DFT results

| formula | space group | system | theory | remark | result |
|---|---|---|---|---|---|
| TiPd2 | I4/mmm | - | BEEF-vdW | - | near-Fermi-level density of states (DOS, window half-width ≈ 0.2 eV) 0.675 states/eV per atom; mean Fermi velocity ⟨v_F⟩ 3.245 10⁵ m/s |
| Ba4AgIn | P4/mmm | - | DFT (PBEsol) | - | near-Fermi-level density of states (DOS, window half-width ≈ 0.2 eV) 1.128 states/eV per atom; Hill shear modulus 9.47 GPa; Hill-averaged Young's modulus 23.68 GPa; c11 31.48 GPa; c12 8.65 GPa; c13 10.81 GPa |
| Au5Zn2Al2 | C2/m | (110)-oriented surface, 8.2 Å film | TM | - | near-Fermi-level density of states (DOS, window half-width ≈ 0.2 eV) 0.340 states/eV per atom |
| YAu3 | Pmmn | (001)-oriented surface, 5.1 Å film | DFT (PBEsol) | - | near-Fermi-level density of states (DOS, window half-width ≈ 0.2 eV) 0.374 states/eV per atom |
| CsCl-type ScZn | - | - | DFT (r2SCAN) | - | near-Fermi-level density of states (DOS, window half-width ≈ 0.2 eV) 0.767 states/eV per atom; mean Fermi velocity ⟨v_F⟩ 4.188 10⁵ m/s |
| TiMoC | I41md | (110) surface, 6.0 Å film | DFT (r2SCAN) | - | near-Fermi-level density of states (DOS, window half-width ≈ 0.2 eV) 0.535 states/eV per atom |
| ScNiAl4 | P21/m | (110)-oriented surface, 7.6 Å film | r²SCAN+rVV10 | - | near-Fermi-level density of states (DOS, window half-width ≈ 0.2 eV) 0.534 states/eV per atom |
| GeSiC | I41md | - | r²SCAN+SOC | - | near-Fermi-level density of states (DOS, window half-width ≈ 0.2 eV) 0.093 states/eV per atom |
| Zr2O | Pnnm | (001)-oriented surface, 9.6 Å film | DFT (r2SCAN) | - | near-Fermi-level density of states (DOS, window half-width ≈ 0.2 eV) 0.736 states/eV per atom |
| ordered MoSi0.5Ge1.5 | Cm | (010)-oriented surface, 8.2 Å film | hybrid DFT (HSE06) | - | near-Fermi-level density of states (DOS, window half-width ≈ 0.2 eV) 0.540 states/eV per atom |
| AgIn5 | P4/mmm | (110)-oriented surface, 6.9 Å film | DFT (PBEsol) | doubtful | near-Fermi-level density of states (DOS, window half-width ≈ 0.2 eV) 0.367 states/eV per atom |
| AlSnS2 | I4/mcm | (100) surface, 11.7 Å film | DFT (r2SCAN) | doubtful | near-Fermi-level density of states (DOS, window half-width ≈ 0.2 eV) 0.210 states/eV per atom |